Simulation summary

HSE06 (partly with r2SCAN force constants) + T-matrix predicts that silicon-site iron (FeSi) in zinc blende Ge0.5Si0.5 (space group F-43m) (ordered structure, charge state -2, 4 unpaired electrons) (remark: not checked against measurements; leaves out scattering by the defect's spin or reorientation; the real, disordered material conducts heat much less well) has a frequency of the lowest phonon-scattering resonance, sharp or broad, determined from scattering phase shifts of 2.0 THz.

PBEsol (partly with r2SCAN force constants) + T-matrix predicts that boron-site tantalum (TaB) in c-boron nitride (uncharged, 2 unpaired e⁻) (remark: not checked against measurements; leaves out scattering by the defect's spin or reorientation; rough, as a distortion around the defect is nearly unstable; the force constants are rough) has a frequency of the lowest phonon-scattering resonance, sharp or broad, determined from scattering phase shifts of 1.3 THz.